Simulation summary

compound, space group, system, theory, remark, binding energy E_b of the defect pair (negative for attraction) [eV]
N11OSc6Y6, P-1, short dopant–dopant distance, mBEEF, doubtful: it includes the strain energy of another functional's geometry, 0.274
PdW15, R-3m, two widely spaced dopants, r2SCAN+SOC, doubtful: it includes the strain energy of another functional's geometry, -0.051
Co2TiV13, Imma, middle impurity pair, HSE, doubtful: it includes the strain energy of another functional's geometry, -0.328
Al6Ga10PS2Se13, P3m1, two widely spaced dopants, r2SCAN+D4, -, -0.133
Ca4Ta4SO13, Pmma, far pair, sX-LDA, doubtful: it includes the strain energy of another functional's geometry, 0.437
Cd4P7Te, P1, short dopant–dopant distance, GGA-PBEsol, -, -1.276
NiSi5Zr6, Amm2, middle impurity pair, GGA-PBEsol, doubtful, 0.417
CHf2N7Nb2Zr4, C2/m, middle impurity pair, SevenNet-0 (machine-learned potential), -, 0.021
AsGe5Nb6Sc4, Amm2, two widely spaced dopants, HSE, doubtful: it includes the strain energy of another functional's geometry, -0.012
AsBi5Pd6Sb2, P1, short dopant–dopant distance, r²SCAN, doubtful: it includes the strain energy of another functional's geometry, -0.312
As2CaSb2Sr7, Immm, short dopant–dopant distance, HSE, doubtful: it includes the strain energy of another functional's geometry, -0.021
Zn8CS7, P63mc, far pair, r2SCAN+rVV10, doubtful: it includes the strain energy of another functional's geometry, -0.102
BBa4O7, P1, two widely spaced dopants, optB86b-vdW, doubtful: it includes the strain energy of another functional's geometry, -0.669
CrMg5O18Si6, Ima2, two widely spaced dopants, HSEsol, doubtful: it includes the strain energy of another functional's geometry, -0.022
C12Mg7Na, P1, middle impurity pair, optB86b-vdW, doubtful: it includes the strain energy of another functional's geometry, 0.009
Ga5NaS9, P1, middle impurity pair, PET-MAD-S 1.6 (machine-learned potential), -, 0.295
CMg12Se11, Cc, middle impurity pair, r2SCAN0, doubtful: it includes the strain energy of another functional's geometry, -1.554
ClS3Se8Zr6, -, "isolated sheet, short dopant–dopant distance", GGA-PBEsol, doubtful, 0.218
Ge4K2Rb5SrZn4, P1, middle impurity pair, GGA-PBEsol, doubtful: the reference from which the result counts may be unsound, -0.152
C8Ga3Hf12Si, P31m, short dopant–dopant distance, MACE-MPA-0 (machine-learned potential), -, -0.661
As4HgIn7P4, P1, short dopant–dopant distance, r²SCAN, "doubtful: the cell, or its vacuum, may be too small for this result", -0.008
CdPd8Te6, Cm, short dopant–dopant distance, PET-OMat-S (machine-learned potential), -, 0.089
Ir8Al7Co, Cmmm, middle pair, GGA-PBEsol, doubtful, 0.127
ZnRu7Si8, I4/mmm, close pair, r²SCAN, doubtful, -0.217